DFT results

According to r2SCAN+D3(BJ), C4H9NO4Se [No. 7] (+1.6% biaxial strain parallel to (001)) has a d_max from H to its first coordination shell of 1.092 Å and a strain along the (001) plane normal of -1.614 %.
At the r2SCAN+D3(BJ) level, C2H6Cl2SO [P21] (at 2 GPa) shows a d_max from H to its first coordination shell of 1.089 Å and a dilatation ΔV/V of -12.30 %.